When Cr substituting for Si (Cr_Si) in α-Si3N4 (Wyckoff position 6c, coordinated by 4 N at an average distance of 1.74 Å) is calculated with hybrid DFT (HSE06), the d_NN(Cr–N) at q = -2 is 1.96 Å and the Cr displacement from the ideal lattice site, charge state -2 is 0.10 Å.